Computed values

| Compound | Symmetry | Case | Theory | Remark | Result |
|---|---|---|---|---|---|
| CsLiHgSe2 | Cmme | Cu substituting for Hg, 1 in 6 | r2SCAN+D3(BJ)-ATM | - | total spin moment ms of the cell 1 μ_B; largest local magnetic moment (spin contribution) 0.231 μ_B |
| Mg14MnGa | P-6m2 | neutral N interstitial, 48-atom cell | TASK | doubtful | total spin moment ms of the cell 13.05 μ_B |
| silver indium fluoride (Ag₅InF₈) | #82 | neutral Ag vacancy (11-fold site), 28-site supercell | DFT-r2SCAN | - | total spin moment ms of the cell 1 μ_B; largest local magnetic moment (spin contribution) 0.461 μ_B |
| thortveitite-type Lu₂Si₂O₇ | - | Lu-site Hf, 1-in-6 replacement | vdW-DF-cx | - | total spin moment ms of the cell 0.934 μ_B |
| beta-Bi₂Ti₄O₁₁ | - | Ti-site vanadium (site 2 of 2), 1-in-8 replacement | MS-PBEl | - | total spin moment ms of the cell 0.999 μ_B; largest local magnetic moment (spin contribution) 0.911 μ_B |
| mercury rhodium fluoride (HgRhF₆) | #148 | neutral interstitial Rh, 32-site supercell | AK13 | - | total spin moment ms of the cell 0.999 μ_B; largest local magnetic moment (spin contribution) 0.245 μ_B |
| CuGa₂AsSe₂ | #119 | Se-site Bi, 1-in-10 replacement | r2SCAN+D4 | - | total spin moment ms of the cell 0.997 μ_B; largest local magnetic moment (spin contribution) 0.181 μ_B |
| alpha-Ga₂O₃ | - | Ga-site Nb, 1-in-16 replacement | DFT-PBEsol | doubtful: the moment doesn't fit the electron count, so bands are partly filled on this k-mesh | total spin moment ms of the cell 1.482 μ_B; largest local magnetic moment (spin contribution) 0.790 μ_B |
| orthorhombic La₂CoO₄ | #64 | O-site N (6-fold site), 1-in-16 replacement | DFT-r2SCAN | doubtful | total spin moment ms of the cell 9 μ_B |
| Y₂Se₂Te | #71 | Te-site P, 1-in-7 replacement | DFT-r2SCAN | - | total spin moment ms of the cell 1 μ_B; largest local magnetic moment (spin contribution) 0.634 μ_B |
| AgBC₄N₄ | #215 | Ag-site Pd, 1-in-4 replacement | DFT-PBEsol | - | total spin moment ms of the cell 1 μ_B; largest local magnetic moment (spin contribution) 0.693 μ_B |
| ordered Rb₁.₅K₀.₅AuSb | #6 | neutral K vacancy, 32-site supercell | DFT-HSE06 | doubtful | total spin moment ms of the cell 1 μ_B |
| Eu₂OI₂ | #72 | O-site F, 1-in-6 replacement | DFT-r2SCAN | doubtful | total spin moment ms of the cell 84.73 μ_B; largest local magnetic moment (spin contribution) 6.807 μ_B |
| A-site-ordered perovskite SrFe₄Cu₃O₁₂ | - | neutral Fe-on-Cu antisite, 40-site supercell | DFT-HSE06 | doubtful | total spin moment ms of the cell 33 μ_B; largest local magnetic moment (spin contribution) 4.176 μ_B |
| CsSiP2O7F | P21 | Ge substituting for P (site 2 of 2), 1 in 8 | DFT-PBEsol | - | total spin moment ms of the cell 0.996 μ_B; largest local magnetic moment (spin contribution) 0.287 μ_B |
| CuBS₂ | #122 | B-site Pt, 1-in-8 replacement | optB86b-vdW | - | total spin moment ms of the cell 0.918 μ_B; largest local magnetic moment (spin contribution) 0.263 μ_B |
| BaP₂O₄H₄ | #68 | neutral H vacancy, 44-site supercell | BEEF-vdW | - | total spin moment ms of the cell 1 μ_B; largest local magnetic moment (spin contribution) 0.249 μ_B |
| manganese selenide (MnSe) | #119 | neutral interstitial Se, 32-site supercell | DFT-r2SCAN | - | total spin moment ms of the cell 0.000 μ_B; largest local magnetic moment (spin contribution) 4.426 μ_B |
| moissanite-6H (SiC) | - | Si-site Li (site 1 of 3), 1-in-24 replacement | r2SCAN+rVV10 | doubtful: the moment doesn't fit the electron count, so bands are partly filled on this k-mesh | total spin moment ms of the cell 1.877 μ_B; largest local magnetic moment (spin contribution) 0.365 μ_B |
| Rh-Co-Ni-Al compound RhCoNi₄Al₆ | #25 | neutral Ni vacancy (site 4 of 4), 24-site supercell | DFT (LDA) | doubtful | total spin moment ms of the cell 0.019 μ_B |
| cesium tin fluoride (CsSnF₃) | #62 | neutral F vacancy (site 1 of 3), 40-site supercell | AM05 | - | total spin moment ms of the cell 1 μ_B; largest local magnetic moment (spin contribution) 0.286 μ_B |
| CoSb2O3Br2 | - | Cl substituting for O (site 2 of 2) in a sheet, 1 in 12 | r2SCAN+rVV10 | not the ground state | total spin moment ms of the cell 11 μ_B; largest local magnetic moment (spin contribution) 2.528 μ_B |
| scheelite ZrGeO₄ | - | Ge-site Li, 1-in-10 replacement | rVV10 | - | total spin moment ms of the cell 3 μ_B; largest local magnetic moment (spin contribution) 0.402 μ_B |
| Ba2CN2BrI | Cm | S substituting for N (site 1 of 2), 1 in 8 | DFT-PBEsol | - | total spin moment ms of the cell 1 μ_B; largest local magnetic moment (spin contribution) 0.099 μ_B |